Calculated properties

According to r2SCAN+U, the (0001) face of BaCo2P2O8 [R-3] (half a plane of Ba termination above O) has a specific surface energy of 0.71 J/m².
According to DFT-r2SCAN, the (0001) surface of PdGeF6 [R-3] (ending in half a plane of Pd over 3 F) has a specific surface energy of 0.69 J/m².
At the r2SCAN+rVV10 level, the (110) face of SnCdTl2Te4 [I-42m] (half a plane of Tl termination above Te) shows a specific surface energy of 0.32 J/m².
At the DFT-r2SCAN level, the (01-11) face of Ta2SrBa3O9 [P-3m1] (half a plane of BaO termination above Ba) shows a specific surface energy of 0.89 J/m².
At the r2SCAN+rVV10 level, the (100) face of InTeI [P2_1/c] (I termination above Te) shows a specific surface energy of 0.11 J/m².
According to DFT-r2SCAN, the (111) face of L12 SnNi3 [Pm-3m] (SnNi3 termination above SnNi3) has a specific surface energy of 1.57 J/m².
According to DFT-r2SCAN, the (112) surface of Ba3Cu2O5 [Immm] (ending in half a plane of BaO over Cu) has a specific surface energy of 0.75 J/m².
According to DFT-r2SCAN, the (010) face of PtPd2Fe3 [Cmmm] (FePd termination above FePt) has a specific surface energy of 1.99 J/m².
According to DFT-r2SCAN, the (111) surface of Heusler LuNi2Sn [Fm-3m] (ending in half a plane of Lu over Ni) has a specific surface energy of 1.60 J/m².
According to DFT-r2SCAN, the (10-17) face of calcite-type indium(III) borate [R-3c] (half a plane of InO2 termination above BO) has a specific surface energy of 1.20 J/m².
At the r2SCAN+U level, the (110) face of nickel orthotitanate [Fd-3m] (half a plane of NiO2 termination above NiTiO2) shows a specific surface energy of 1.69 J/m².
According to DFT-r2SCAN, the (100) face of NiBiSe [P2_13] (BiSe termination above Ni) has a specific surface energy of 0.50 J/m².
At the DFT-r2SCAN level, the (10-11) face of Mo6CaS8 [R-3] (half a plane of Ca termination above S) shows a specific surface energy of 0.54 J/m².
At the DFT-r2SCAN level, the (110) face of Ir4Co [I4/m] (half a plane of Co termination above Ir) shows a specific surface energy of 3.06 J/m².
According to r2SCAN+rVV10, the (111) face of dicesium tin hexaiodide double perovskite (CsI3 termination above Sn) has a specific surface energy of 0.14 J/m².
At the DFT-r2SCAN level, the (100) face of Ru2HfY [P4/mmm] (half a plane of Ru termination above YHf) shows a specific surface energy of 2.23 J/m².
According to r2SCAN+rVV10, the (0001) face of molybdenum sulfoselenide [P-3m1] (Se termination above Mo) has a specific surface energy of 0.18 J/m².
According to DFT-r2SCAN, the (101) surface of V3S [I-42m] (ending in half a plane of S over V) has a specific surface energy of 2.09 J/m².
At the DFT-r2SCAN level, the (0001) face of SrHf4As6O24 [R-3] (Hf termination above 3 O) shows a specific surface energy of 1.03 J/m².
According to r2SCAN+U, the (001) face of phosphophyllite (Zn2Fe(PO4)2·4H2O) (O (out of PO) termination above O, H, P (out of PO) and H) has a specific surface energy of 0.57 J/m².
At the DFT-r2SCAN level, the (101) face of calcium iron arsenide [I4/mmm] (As termination above Fe) shows a specific surface energy of 0.92 J/m².
According to DFT-r2SCAN, the (110) surface of rock-salt SrO [Fm-3m] (ending in SrO over SrO) has a specific surface energy of 1.33 J/m².
According to DFT-r2SCAN, the (100) face of fcc caesium (half a plane of Cs termination above Cs) has a specific surface energy of 0.10 J/m².
At the r2SCAN+rVV10 level, the (100) face of β-platinous iodide (I termination above Pt, I and I) shows a specific surface energy of 0.20 J/m².